DFT results

compound; space group; system; functional; lattice thermal conductivity along the a axis within a single 100 nm grain [W/mK]; intragranular κ_lat along the b axis (grain size 100 nm) [W/mK]; lattice thermal conductivity along the c axis within a single 100 nm grain [W/mK]
monoclinic sodium nickel dioxide; -; at 300 K; r2SCAN+U; 9.8; 24; 5.7
orthorhombic yttrium oxytelluride (Y2O2Te); No. 70; at 600 K; r²SCAN; 2.3; 1.7; 2.4